Calculated properties

Rh(211) with adsorbed cyclo-CCH(O)CHCHCHCH | rev-vdW-DF2 | shortest O–Rh bond length between adsorbate and surface: 2.05 Å | shortest C–Rh bond length between adsorbate and surface: 2.06 Å | O–C bond length in the adsorbate: 1.43 Å | maximum C-C bond length within the adsorbate: 1.52 Å